## Si(100)-(2×1), with one H on each dimer atom, band of the antisymmetric stretch of H bonded to two B (the lower in wavenumber of 2 such; one mode per cell) at the reacting site after the step Si-H* + B2H6 → Si-B2H5* + H2, 1.2 nm² cell
PBEsol results
remark: not checked against measurements; the product may have lower forms; rough, from few k-points
total in-plane IR intensity per cell (both components added): 830 km/mol

## α-cristobalite SiO2(101) with 4.9 single silanols per nm², band of the bend of OH bonded to Si (mixed with the Si-O stretch of OH bonded to Si; motion of the slab's own bonds; the lower in wavenumber of 2 such; one mode per cell) at the reacting site before the step In-O-H* + HfCl4 → In-O-HfCl3* + HCl (earlier: InMe3 binds at O-H and loses Me as CH4, then H2O replaces the grafted group's Me with OH, releasing CH4 (twice)), 1.6 nm² cell
r²SCAN+rVV10 results
remark: not checked against measurements
IR intensity per cell with the field normal to the surface: 29 km/mol

## adsorbate-free Ru(0001), band of the symmetric Ru-F stretch of F bonded to three Ru (3 modes per cell) at the reacting site after the step WF4* → WF3* + F* (earlier: WF6 dissociates at its bond to F, then the fragment gives F to the face), 1.0 nm² supercell
r²SCAN+rVV10 results
remark: not checked against measurements; the product may have lower forms
IR intensity per cell with the field normal to the surface: 16 km/mol

## adsorbate-free Ir(111), band of the umbrella of CH3 bonded to C (one mode per cell) at the reacting site before the step Et* + H* → C2H6 (earlier: C2H6 dissociates at a bond to H), 1.0 nm² supercell
r²SCAN+rVV10 results
remark: not checked against measurements
IR intensity per cell with the field normal to the surface: 0.2 km/mol

## β-Si3N4(0001) with 6.0 NH2 and 6.0 NH per nm², band of the rock of NH2 bonded to Si (the 3rd highest in wavenumber of 3 such; one mode per cell) at the reacting site after the step N-HfCl(NH2)2* + NH3 → N-Hf(NH2)3* + HCl (earlier: HfCl4 binds at N-H and loses Cl as HCl, then NH3 replaces the grafted group's Cl with NH2, releasing HCl (twice)), 1.5 nm² cell
PBEsol results
remark: not checked against measurements; the product may have lower forms; less sure, as it couples to atoms that were held
IR intensity per cell with the field normal to the surface: 5.0 km/mol

## hydrogen-terminated Si0.5Ge0.5(100) (2×1 reconstruction, one hydrogen atom at each end of every dimer), band of the bend of SiH bonded to two Ge and Si (2 modes per cell) at the reacting site after the step Si-H* + Hf(NMe2)4 → Si-Hf(NMe2)3* + HNMe2, 1.2 nm² supercell
rev-vdW-DF2 results
remark: not checked against measurements; one random arrangement of the alloy; the product may have lower forms
IR intensity per cell with the field normal to the surface: 0.1 km/mol

## hydroxylated monoclinic HfO2(-111), with 2.3 terminal OH and 2.3 bridging OH per nm², band of the antisymmetric C-H stretch of CH3 bonded to C (2 modes per cell) at the reacting site after the step O-H* + Si(nPr)Cl3 → O-Si(nPr)Cl2* + HCl, 1.3 nm² cell
PBEsol results
remark: not checked against measurements; the product may have lower forms; rough, from few k-points
total in-plane IR intensity per cell (both components added): 72 km/mol